Computed values

* ordered Ga0.8Al0.2Sb (R3m): r2SCAN+rVV10 and r2SCAN electron Frohlich coupling 0.024, electron polaron binding 0.73 meV, electron polaron mass 0.043 m_e, hole Frohlich coupling 0.064, hole polaron binding 1.9 meV, hole polaron mass 0.31 m_e
* SrWON2 (P1): r²SCAN electron Frohlich coupling 1.28, electron polaron binding 88 meV, electron polaron mass 0.88 m_e, hole Frohlich coupling 1.59, hole polaron binding 110 meV, hole polaron mass 1.5 m_e
* YScIn2O6 (R3): r²SCAN electron Frohlich coupling 1.45, electron polaron binding 109 meV, electron polaron mass 0.52 m_e, mean longitudinal polar phonon 74 meV
* Ca3IrC3N3 (P63/m): r²SCAN electron Frohlich coupling 1.65, electron polaron binding 75 meV, electron polaron mass 0.97 m_e, hole Frohlich coupling 2.98, hole polaron binding 140 meV, hole polaron mass 4.7 m_e